Compound, Space group, Functional, Remark, Result
intermetallic ScZrPd4Ga2, No. 187, r2SCAN, -, ρλ product along the least favorable axis 19.7 ×10⁻¹⁶ Ω m²
calcium bismuth manganese oxide Ca3BiMn4O12, No. 6, r²SCAN+U, -, elastic tensor component C44 115 GPa; elastic tensor component C55 67.5 GPa; elastic tensor component C66 103 GPa; elastic tensor component C15 -3.5 GPa; elastic tensor component C25 3.3 GPa; elastic tensor component C35 -4.6 GPa
strontium lanthanum copper oxide SrLaCuO4, No. 107, r2SCAN, -, shear modulus G 79.1 GPa; modulus of elasticity in tension 201 GPa; Poisson's ratio ν 0.27; density 6.41 g/cm^3; bulk modulus B 147 GPa; universal anisotropy factor A_U 0.10
ordered CoAs0.5P0.5, No. 11, r2SCAN, -, elastic tensor component C44 86.6 GPa; elastic tensor component C55 123 GPa; elastic tensor component C66 114 GPa; elastic tensor component C15 -10.1 GPa; elastic tensor component C25 -3.0 GPa; elastic tensor component C35 18.0 GPa
Ni5Pd2Pt2, C2/m, r2SCAN, -, magnetic moment per atom 0.63 Bohr magnetons per atom
LaAu2GaAl, P4/nmm, r2SCAN, -, "free-carrier plasma energy without interband screening 5.05 eV; minimum principal-axis bare plasma energy ħω_p,min 4.59 eV; energy of the lowest plasmon mode 11.91 eV; quasi-static Q_LSPR (−ε_1/ε_2) at 633 nm 0.13; total solar absorptance of an opaque surface 39 %; luminous transmittance T_lum for a 10 nm thin film 28 %"
Rb3RhF7, Cm, r2SCAN, -, CBM effective mass 45.00 m0
RbAgNpTe3, Cmcm, r²SCAN+rVV10, -, average Bader volume of Rb 28.5 Å3; average Bader volume of Ag 22.6 Å3; average Bader volume of Np 22.1 Å3; average Bader volume of Te 43.0 Å3
intermetallic VRh6Zn5, No. 65, r2SCAN, -, elastic tensor component C11 329 GPa; elastic tensor component C12 125 GPa; elastic tensor component C13 170 GPa; elastic tensor component C22 327 GPa; elastic tensor component C23 164 GPa; elastic tensor component C33 279 GPa
zinc phosphorus trisulfide, No. 12, r²SCAN+rVV10, -, average volume per atom 19.8 Å3/atom
AgNpI6, C2/m, HSE06, -, calculated VBM–CBM gap 0.45 eV
intermetallic Cu11Ga, No. 65, r2SCAN, -, interband contribution to ε_2 at 0.5 eV 73; interband contribution to ε_2 at 0.75 eV 24; interband contribution to ε_2 at 1 eV 9.3; interband contribution to ε_2 at 1.25 eV 4.7; interband contribution to ε_2 at 1.5 eV 3.1; interband contribution to ε_2 at 2 eV 5.6
Cu12Zn3Ge, P4/mmm, r2SCAN, "metallic, and in good metals electrons carry most of the heat", bulk-to-shear modulus ratio 2.90; longitudinal sound velocity 4.93 km/s; S-wave velocity V_S 2.39 km/s; average acoustic velocity 2.69 km/s; Debye characteristic temperature 350 K; minimum lattice contribution to the thermal conductivity 1.0 W m⁻¹ K⁻¹
anhydrite (calcium sulphate), -, r2SCAN, -, electric field gradient V_zz at Ca -1.42 ×10²¹ V/m²; calcium electric field gradient (EFG) asymmetry parameter 0.73; Ca NQCC (absolute value) 1.40 MHz; highest ν_NQR(Ca) 0.283 MHz; electric field gradient V_zz at S -0.56 ×10²¹ V/m²; sulfur electric field gradient (EFG) asymmetry parameter 0.22
thulium iron oxide TmFe2O4, No. 12, r²SCAN+U, -, R at λ = 450 nm 12 %; R at λ = 550 nm 11 %; R at λ = 633 nm 12 %; R at λ = 650 nm 12 %
NiIrIn2, P4/mmm, r2SCAN, -, In 5p PDOS per atom integrated over occupied states 2.2; normalized first moment of the occupied In 5p projected density of states about E_F -4.53 eV
silver indium antimonide Ag6InSb, No. 123, r2SCAN, -, calculated VBM–CBM gap 0.00 eV
CrTiO4, P2/c, r²SCAN+U, -, average Bader volume of Cr 6.8 Å3; average Bader volume of Ti 6.8 Å3; average Bader volume of O 11.3 Å3
Cu2InAlSe2S2, P1, r2SCAN, -, bulk-to-shear modulus ratio 2.49; longitudinal sound velocity 4.83 km/s; S-wave velocity V_S 2.47 km/s; average acoustic velocity 2.77 km/s; Debye characteristic temperature 297 K; minimum lattice contribution to the thermal conductivity 0.71 W m⁻¹ K⁻¹
strontium tin phosphide Sr5Sn2P6, No. 55, HSE06, -, calculated E_g^dir 0.83 eV; calculated band gap with SOC 0.75 eV; calculated smallest same-k valence-to-conduction gap with SOC 0.82 eV
intermetallic Sc3NiIr2Al3, No. 189, r2SCAN, -, d_NN(Ni–Al) 2.48 angstrom; d_NN(Ir–Al) 2.63 angstrom; d_NN(Sc–Ni) 2.76 angstrom
Rb2TlPbF6, C2, HSE06, -, calculated VBM–CBM gap 0.82 eV
intermetallic La8Co3Zn2, No. 10, r2SCAN, -, average volume per atom 29.3 Å3/atom
barium copper manganese fluoride Ba2CuMn2F14, No. 15, HSE06, -, maximum magnitude of the atomic-sphere moment μ(Mn) 2.49 μB; maximum magnitude of the atomic-sphere moment μ(Cu) 0.79 μB